Crystal, Space group, System, Functional, Remark, Principal ²⁷Al hyperfine coupling of smallest magnitude [MHz], Intermediate-magnitude principal value of the ²⁷Al hyperfine tensor [MHz], Largest-magnitude principal value of the ²⁷Al hyperfine tensor [MHz]
α-Al2O3, R-3c, "N on O's site next to N on O's site, charge -1, spin 1/2, about C1 symmetry, nucleus: Al with 5 O at 1.87 to 2.01 Å and 1 N at 1.98 Å, 1.98 Å from the atom with the most spin", HSE, the isotropic part lacks core polarization, 0.90, 1.02, 8.61